First-principles data

rev-vdW-DF2 run on Hf₄MoPd in P4/mmm (remark: doubtful: it includes the strain energy of another functional's geometry) finished: heat of formation = -0.25 eV per atom
PBEsol run on As₅In₈N₃ in Pmm2, neutral vacant indium site (site 5 of 5), supercell of 32 atoms finished: calculated E_gap (HOMO-LUMO) = 0.000 eV
PBEsol run on Ni₄Sn₂YZn (11-20) in R-3m, 8.4-Å-thick slab finished: surface energy per unit area = 1.43 J/m^2
r2SCAN run on AsCaZn in C2/m finished: directionally averaged hole effective mass (harmonic mean) = 0.752 m_0
PBEsol run on MnMoNi₁₄ in P4/mmm, neutral manganese-on-nickel antisite defect (site 2 of 5), 32-atom supercell, elemental reference states finished: energy of formation = -0.23 eV
HSE06 run on ordered Hg₀.₈Zn₀.₂Se₀.₂Te₀.₈ in I-4, cadmium-on-mercury substitution, 1 out of 12 (remark: doubtful: it includes the strain energy of another functional's geometry) finished: substitution energy E_sub = -0.71 eV
PBEsol run on F₆LiRh in R-3, iridium-on-rhodium substitution, 1 out of 4 (remark: doubtful: two programs disagree under PBEsol) finished: substitution energy E_sub = 0.03 eV
BEEF-vdW run on InNi₂U₂ in P4/mbm, magnesium-on-indium substitution, 1 out of 6 (remark: doubtful: it includes the strain energy of another functional's geometry) finished: substitution energy E_sub = 0.57 eV
HSE06 run on HP2-silicon disulfide, tellurium-on-silicon substitution (site 2 of 3), 1 out of 12 finished: calculated widest gap in the density of states around EF = 2.259 eV, calculated E_gap (HOMO-LUMO) = 2.259 eV
PBEsol run on Co₂Ga₅La in Immm finished: incompressibility = 101 GPa
r2SCAN run on ordered W₀.₅Mo₀.₅Al₅ in P312, neutral vacant aluminum site (site 1 of 5), 36-atom supercell, elemental reference states finished: energy of formation = 2.07 eV
optB86b-vdW run on ordered Sn₀.₄Ge₀.₆S₀.₂Te₀.₇Se₀.₁ in Pm finished: strong-absorption edge at α = 10 × 10⁴ cm⁻¹ = 0.896 eV, reflectivity at 589 nm = 73.74 %, RI at 589 nm = 4.059, extinction coefficient k at 589 nm = 6.019, RI at 193 nm = 1.011, extinction coefficient k at 193 nm = 1.889
PBEsol run on Y3Ni8Ag in R3m, Sc substituting for Y (next to 12 Ni and 4 Y), 1 in 9 finished: D(E) averaged from about 0.4 eV below to about 0.4 eV above EF = 0.851 states/eV per atom
r2SCAN run on rock-salt strontium polonide (001), 13.5-Å-thick slab finished: surface energy per unit area = 0.31 J/m^2
PBEsol run on In₄Mg₇Sn in P-3m1, neutral vacant indium site (site 1 of 2), 48-atom supercell, elemental reference states (remark: doubtful) finished: energy of formation = 1.08 eV
PBEsol run on N₄Ti₂VZr in R-3m, sulfur-on-nitrogen substitution (next to 3 Ti and 3 Zr), 1 out of 16 finished: substitution energy E_sub = 2.79 eV